First-principles data

formula & space group & theory & net magnetization [Bohr magnetons per atom] \\
\hline
Eu2Pt4AlSi3 & P-4m2 & r2SCAN & 0.00 \\
NaPbPdF6 & P42nm & r2SCAN & 0.11 \\
Rb2PaCl6 & P-3m1 & r2SCAN+rVV10 & 0.11 \\
Ti5VIr2 & P-4m2 & r2SCAN & 0.00 \\
Tl2CrCl6 & Fm-3m & r2SCAN+U+rVV10 & 0.22 \\
ScFe4Sn & F-43m & r2SCAN & 1.66 \\
Ba3MnN4 & Pbca & r2SCAN & 0.12 \\
TlCuUTe3 & Cmcm & r2SCAN+rVV10 & 0.33 \\
Y8PtGa2 & C2/m & r2SCAN & 0.00 \\
TiMnNiAl & F-43m & r2SCAN & 0.00 \\
Tl3NiMn2Cl9 & P-3m1 & r2SCAN+U & 0.00 \\
Ca2MnRhO6 & P21/m & r2SCAN+U & 0.20 \\
Na2CeYF8 & I-4m2 & r2SCAN+U & 0.08 \\
Ba2YCu3O6F & Pmmm & r2SCAN+U & 0.00 \\
Ba2YbBiO6 & R-3 & r2SCAN & 0.00 \\
KMnCl3·2H2O & P-1 & r2SCAN+U & 0.45 \\